Calculated properties

1. Sr3Sc4O9 in R32: an optimally tuned hybrid (PBE-based, with a spin-orbit correction) calculated energy difference ΔE$_g$ between the smallest direct and fundamental band gaps using the optimally tuned (OT) hybrid 0.04 eV
2. ZnGa$_2$SnP$_4$ in #121: an optimally tuned hybrid (PBE-based, with a spin-orbit correction) calculated energy difference ΔE$_g$ between the smallest direct and fundamental band gaps using the optimally tuned (OT) hybrid 0.04 eV
3. Cu3TaTe2S2 in Cmm2: an optimally tuned hybrid (PBE-based, with a spin-orbit correction) calculated energy difference ΔE$_g$ between the smallest direct and fundamental band gaps using the optimally tuned (OT) hybrid 0.65 eV
4. Mg2HgTe3 in Cc: an optimally tuned hybrid (PBE-based, with a spin-orbit correction) calculated energy difference ΔE$_g$ between the smallest direct and fundamental band gaps using the optimally tuned (OT) hybrid 0.00 eV